First-principles data

[HSE06@PBE] tin(IV) nitride (Sn3N4) [P31c, No. 159]: calculated minimum direct energy gap = 1.432 eV; vs expt.: Sn3N4 (γ, spinel, Fd-3m): band gap 1.6 eV (direct, approximate)
[PBEsol] WNb3C2N2 [Pm, No. 6]: volume = 11 Å^3/atom
[PBE+D3] Ga2Al2Sb3As [Pm] (remark: doubtful: it includes the strain energy of another functional's geometry): E_form = -0.2 eV per atom
[PBEsol] CoFe [Cmmm, No. 65], 8 GPa: calculated band gap = 0.0 eV; vs expt.: CoFe (phase not stated) at ambient pressure: band gap 0 eV (metallic, no gap)
[SevenNet-l3i5 (machine-learned potential)] magnesium germanium arsenide (MgGeAs2) [Pna21, No. 33]: GH = 17.03 GPa, E_VRH = 46.32 GPa, VRH Poisson's ratio = 0.360, longitudinal sound velocity vl (polycrystalline) = 4.413 km s⁻¹, isotropic aggregate VS = 2.064 km s⁻¹, Debye temperature ΘD from the average sound velocity = 234.6 K
[PBEsol] GaBAs2 [R3m, No. 160], +1.5% (0001) biaxial strain: calculated band gap = 0.2 eV
[r²SCAN] HfTiNbN3 [I4mm, No. 107]: average DOS within approximately ±0.4 eV of the Fermi level = 0.387 states/eV per atom
[PBEsol] AgAu3O2 [R-3m, No. 166]: volume = 17 Å^3/atom